First-principles data

r²SCAN+rVV10 predicts that octafluorocyclobutane adsorbed on Si0.5Ge0.5(100), with OH on each dimer's Si and H on its Ge, on alternate sides of the row (molecular adsorbate, areal density 0.82 nm⁻²) (remark: not checked against measurements; one random arrangement of the alloy) has an adsorption energy (negative if bound) of -0.45 eV.
r²SCAN+rVV10 predicts that Mo(NMe2)4 adsorbed on W(110), with half a layer of O in threefold hollows (2×1) (molecular adsorbate, areal density 0.88 nm⁻²) (remark: not checked against measurements) has an adsorption energy (negative if bound) of -2.50 eV.
HSE06-D3//r²SCAN+rVV10 gives AlCl3 adsorbed on hydroxylated monoclinic ZrO2(-111), with 4.5 bridging OH per nm² (coverage 0.75 per nm², intact) (remark: not checked against measurements; counts from the monomer, though the vapour can be largely dimers; a bond of the surface opens) an adsorption energy (negative if bound) of -4.07 eV.
HSE06-D3//r²SCAN+rVV10 predicts that iPrOH adsorbed on hydroxylated rutile SnO2(110), with 4.7 terminal OH and 4.7 bridging OH per nm² (molecular adsorbate, areal density 0.78 nm⁻²) (remark: not checked against measurements; depends on the slab's thickness) has an adsorption energy (negative if bound) of -0.82 eV.
r²SCAN+rVV10 gives acetone adsorbed on fluorinated α-Al2O3(0001), with 15.3 bridging F per nm² (molecular adsorbate, areal density 0.73 nm⁻²) (remark: not checked against measurements) an adsorption energy (negative if bound) of -0.34 eV.
HSE06-D3//r²SCAN+rVV10 gives adsorbed (CH3)3Ga on a bare GaAs(110) surface (molecular adsorbate, areal density 0.74 nm⁻²) (remark: the same calculation in r2SCAN+rVV10 missed its lab check; at best metastable, as a reacted form is lower in r2SCAN+rVV10) an adsorption energy (negative if bound) of -1.14 eV.
rev-vdW-DF2 gives Al(Me-amd)(C2H5)2 adsorbed on Al-terminated θ-CuAl2(001) (Me-amd: N,N'-dimethylacetamidinate) (remark: this method missed its lab check) an adsorption energy (negative if bound) of -1.79 eV and a formation energy (against Al(s), CH4(g), NH3(g) and H2(g)) of 4.35 eV.
r²SCAN+rVV10 gives WF6 on clean Ru(0001) (molecular adsorbate, areal density 0.99 nm⁻²) (remark: this method missed its lab check) an adsorption energy (negative if bound) of -1.29 eV.
r²SCAN+rVV10//rev-vdW-DF2 gives SiBr3Cl* on Si-terminated TaSi2(10-12) (remark: the same calculation in rev-vdW-DF2 missed its lab check) an adsorption energy (negative if bound) of -0.52 eV and a formation energy (against HCl(g), SiH4(g), HBr(g) and H2(g)) of -3.69 eV.
r²SCAN+rVV10//rev-vdW-DF2 gives Al(C2H5)2(dmap) adsorbed on Al/Ni-terminated NiAl(110) (dmap: 1-dimethylamino-2-propoxide) (remark: the same calculation in rev-vdW-DF2 missed its lab check) an adsorption energy (negative if bound) of -1.85 eV and a formation energy (against Al(s), CH4(g), H2O(g), NH3(g) and H2(g)) of 4.72 eV.
HSE06-D3//r²SCAN+rVV10 predicts that EtOH adsorbed on a free monolayer of MoS2, with one top S in 16 missing (coverage 0.72 per nm², intact) (remark: not checked against measurements) has an adsorption energy (negative if bound) of -0.41 eV.
r²SCAN+rVV10 gives SO2 adsorbed on amorphous SiO2 with 4.1 OH per nm² (coverage 0.69 per nm², intact) (remark: this method missed its lab check; one small patch, and a learned potential made the glass; the surface is metastable, as it has a lower form; at best metastable, as a reacted form is lower in r2SCAN+rVV10) an adsorption energy (negative if bound) of -0.60 eV.
ωB97M-V//r²SCAN+rVV10 gives CoCp2 adsorbed on hydroxylated monoclinic HfO2(-111), with 2.3 terminal OH and 2.3 bridging OH per nm² (molecular adsorbate, areal density 0.76 nm⁻²) (remark: not checked against measurements) an adsorption energy (negative if bound) of -0.96 eV.
HSE06-D3//r²SCAN+rVV10 gives W(NtBu)2(NMe2)2 adsorbed on hydroxylated bixbyite Y2O3(111), with 3.1 bridging OH per nm² (molecular adsorbate, areal density 0.52 nm⁻²) (remark: not checked against measurements; a bond of the surface opens) an adsorption energy (negative if bound) of -2.39 eV.
r²SCAN+rVV10//rev-vdW-DF2 predicts that MoF6 adsorbed on Mo(110) already carrying 5.3 H adatoms per square nanometre (simulation cell of 1.12 nm² in the surface plane) (remark: the same calculation in rev-vdW-DF2 missed its lab check on clean surfaces) has an adsorption energy (negative if bound) of -3.34 eV and a change in adsorption energy from the clean surface (positive if weaker) of 0.03 eV.
rev-vdW-DF2 predicts that a 1,3-cyclohexadiene molecule adsorbed on the (111) surface of rhodium (chd: 1,3-cyclohexadiene) (remark: this method missed its lab check) has an adsorption energy (negative if bound) of -2.40 eV and a formation energy (against CH4(g) and H2(g)) of 4.15 eV.
r²SCAN+rVV10 gives HNEt2 adsorbed on TiN(111), with a full layer of NH in the places of the next N (molecular adsorbate, areal density 1.08 nm⁻²) (remark: not checked against measurements; an idealized termination) an adsorption energy (negative if bound) of -0.53 eV.
rev-vdW-DF2 gives AlHF2 on Ir(111) (remark: this method missed its lab check; a bond is so stretched that an adsorbate may be little more than its pieces) an adsorption energy (negative if bound) of -2.58 eV and a formation energy (against Al(s), HF(g) and H2(g)) of -4.79 eV.
r²SCAN+rVV10//rev-vdW-DF2 gives the C(CHCH3)CHCHCHCH ring adsorbed on Al/Ir-terminated IrAl(110) (remark: the same calculation in rev-vdW-DF2 missed its lab check) an adsorption energy (negative if bound) of -2.81 eV and a formation energy (against CH4(g) and H2(g)) of 6.53 eV.
vdW-DF2 gives BuSH adsorbed on bare RuAl(110) (molecular adsorbate, areal density 1.00 nm⁻²) (remark: the same calculation in r2SCAN+rVV10 missed its lab check; at best metastable, as a reacted form is lower in r2SCAN+rVV10) an adsorption energy (negative if bound) of -0.88 eV.
RPBE//rev-vdW-DF2 gives SiF3CH3* on Si-terminated CoSi2(111) (remark: the same calculation in rev-vdW-DF2 missed its lab check) an adsorption energy (negative if bound) of 0.11 eV and a formation energy (against CH4(g), SiH4(g), HF(g) and H2(g)) of -3.26 eV.
r²SCAN+rVV10 gives HF adsorbed on fluorinated anatase TiO2(001), with 4.7 terminal F per nm² (molecular adsorbate, areal density 0.78 nm⁻²) (remark: not checked against measurements; the real surface's reconstruction is left out) an adsorption energy (negative if bound) of -0.65 eV.
r²SCAN+rVV10//rev-vdW-DF2 predicts that SiI3N(C(CH3)(NCH3))(CH3) adsorbed on Ru/Si-terminated CsCl-type RuSi(110) (remark: the same calculation in rev-vdW-DF2 missed its lab check; a lower, chelated state may have been missed) has an adsorption energy (negative if bound) of -1.32 eV and a formation energy (against CH4(g), NH3(g), SiH4(g), HI(g) and H2(g)) of 1.02 eV.
vdW-DF2 gives HfCp2Cl2 adsorbed on bare θ-TaN(0001), ending in Ta (molecular adsorbate, areal density 1.12 nm⁻²) (remark: the same calculation in r2SCAN+rVV10 missed its lab check; partly dissociated, with a bond stretched by over 18%; the surface is metastable, as it has a lower form; at best metastable, as a reacted form is lower in r2SCAN+rVV10) an adsorption energy (negative if bound) of -1.31 eV.
rev-vdW-DF2 predicts that SiCl3F on the mixed cobalt/silicon-terminated CoSi (100) surface (remark: this method missed its lab check) has an adsorption energy (negative if bound) of -0.59 eV and a formation energy (against HF(g), SiH4(g), HCl(g) and H2(g)) of -4.23 eV.
ωB97M-V//r²SCAN+rVV10 gives AlCl3 on mono-Br-terminated Si(100)-(2×1), both dimer atoms carrying one Br each (molecular adsorbate, areal density 0.85 nm⁻²) (remark: not checked against measurements; counts from the monomer, though the vapour can be largely dimers) an adsorption energy (negative if bound) of -0.55 eV.
RPA+rSE@PBEsol//r²SCAN+rVV10 predicts that hydroxylated β-Ga2O3(010) (5.8 terminal + 5.8 bridging OH per nm²) with adsorbed TiCl4 (molecular adsorbate, areal density 0.73 nm⁻²) (remark: not checked against measurements) has an adsorption energy (negative if bound) of -1.99 eV.
RPBE//rev-vdW-DF2 gives CO on tetragonal MoSi2(112) with Si termination (remark: the same calculation in rev-vdW-DF2 missed its lab check) an adsorption energy (negative if bound) of -0.32 eV and a formation energy (against CH4(g), H2O(g) and H2(g)) of 2.40 eV.
ωB97M-V//r²SCAN+rVV10 gives Hf(NMe2)4 adsorbed on bare hexagonal La2O3(0001) (molecular adsorbate, areal density 0.83 nm⁻²) (remark: not checked against measurements) an adsorption energy (negative if bound) of -2.80 eV.
r²SCAN+rVV10//rev-vdW-DF2 predicts that surface-bound CH3CCH on IrSi (011) in the b < a < c axis setting, Si-terminated (remark: the same calculation in rev-vdW-DF2 missed its lab check) has an adsorption energy (negative if bound) of -2.55 eV and a formation energy (against CH4(g) and H2(g)) of 2.76 eV.
rev-vdW-DF2//r²SCAN+rVV10 gives atomic H adsorbed on hydroxylated wurtzite ZnO(0001), with 5.6 bridging OH per nm² (coverage 0.92 per nm²) (remark: not checked against measurements; a self-trapped state could be lower; the gap nearly closes, so it's sensitive to the cell and method; the slab has an unscreened polarization field; a bond of the surface opens) an adsorption energy (negative if bound) of -2.90 eV and an adsorption energy (against half a free H2 molecule) of -0.47 eV.
RPA@PBEsol//r²SCAN+rVV10 gives pyridine adsorbed on amorphous Si3N4 with 4.3 NH2 and 4.3 NH per nm² (coverage 0.86 per nm², intact) (remark: not checked against measurements; one small patch, and a learned potential made the glass; the surface is metastable, as it has a lower form) an adsorption energy (negative if bound) of -0.54 eV.